Within r2SCAN on HSE06 geometries, Sc at the Hf position (ScHf) in monoclinic hafnium oxide (space group P2₁/c) (charge 0, spin 1/2, about C1 symmetry, nucleus: O with 3 Hf at 2.04 to 2.19 Å, 2.7 Å from the atom with the most spin) (remark: a lower, rearranged state exists; the sign means little, as η is near 1) is found to have a ¹⁷O quadrupole coupling constant of -1.57 MHz.